First-principles data

Q: What does GGA-PBEsol give for Sn-alloyed polar Pca2₁ HfO₂ with Sn on 18.8% of cation sites (fully relaxed at zero stress, one Hf₂₆Sn₆O₆₄ special quasirandom structure, uniform switching path that exchanges the polar and spacer layers) (remark: not checked against measurements)?
A: The barrier height for polarization switching is 30.2 meV per formula unit, the ΔE(reversed − initial), same dopant site occupancy is -1.9 meV per formula unit and the Ps = ΔP/2 along the c axis is 47.1 μC/cm2.

Task: estimate the r2SCAN+rVV10 result for Pca2₁ ZrO₂ with La on 6.25% and Nb on 6.25% of the cation sites (0 GPa, one Zr₂₈La₂Nb₂O₆₄ quasirandom supercell, spatially uniform +P to −P switching, cross-plane oxygen motion through Pbcm) (remark: not checked against measurements).
Answer: barrier height for polarization switching 115.6 meV per formula unit, ΔE(reversed − initial), same dopant site occupancy 1.7 meV per formula unit and Ps = ΔP/2 along the c axis 67.2 μC/cm2

Task: estimate the r2SCAN+rVV10 result for polar orthorhombic (Pca21) Hf0.5Zr0.5O2 with C on 3.12% of the cation sites (stress-free, one quasi-random Zr16Hf15CO64 cell, uniform polarization reversal through the tetragonal structure) (remark: not checked against measurements; the tetragonal structure is distorted).
Answer: barrier height for polarization switching 89.5 meV per formula unit, ΔE(reversed − initial), same dopant site occupancy -0.1 meV per formula unit and Ps = ΔP/2 along the c axis 51.4 μC/cm2

Q: What does HSE06 on r2SCAN+rVV10 geometries give for wurtzite AlN with Sc on 33.3% of the cation sites ((0001) film at +2% biaxial strain, one quasi-random Al32Sc16N48 cell, uniform polarization reversal through the layered hexagonal structure) (remark: not checked against measurements)?
A: The barrier height for polarization switching is 112.1 meV per formula unit.

Q: What does HSE06 on r2SCAN+rVV10 geometries give for polar orthorhombic Hf₀.₅Zr₀.₅O₂ containing Ge on 6.25% of cation sites and uncompensated V_O on 3.12% of O sites (fully relaxed at zero stress, one Hf₁₅Zr₁₅Ge₂O₆₂ special quasirandom structure, uniform switching path that exchanges the polar and spacer layers) (remark: not checked against measurements)?
A: The barrier height for polarization switching is 58.2 meV per formula unit.

Q: What does LDA give for wurtzite Ga₀.₇₅Sc₀.₂₅N with 12.5% Lu on the cation sublattice (unstressed, one Ga₃₀Sc₁₂Lu₆N₄₈ SQS, +P to −P along the lowest unconstrained path located, 48 f.u. switched) (remark: not checked against measurements)?
A: The barrier height for polarization switching is 70.5 meV per formula unit.

Q: What does r²SCAN give for AlN in the B4 (wurtzite) structure ((0001) film, εxx = εyy = +1%, lowest unconstrained switching pathway found, 48 f.u. switched) (remark: not checked against measurements)?
A: The barrier height for polarization switching is 88.4 meV per formula unit.

Q: What does LDA give for polar orthorhombic (Pca21) Hf0.5Zr0.5O2 with Gd on 6.25% of the cation sites and compensating vacancies on 1.56% of the O sites ((001) film at -2% biaxial strain, one quasi-random Hf15Zr15Gd2O63 cell, uniform polarization reversal with the polar and spacer layers swapping roles) (remark: not checked against measurements)?
A: The barrier height for polarization switching is 43.3 meV per formula unit, the ΔE(reversed − initial), same dopant site occupancy is 26.2 meV per formula unit and the Ps = ΔP/2 along the c axis is 55.5 μC/cm2.